Simulation summary

SnSSe (P3m1, No. 156), neutral F interstitial, 24-atom cell, from the pure elements by SevenNet-l3i5+D3(BJ) (machine-learned potential) => formation energy E_f -1.9 eV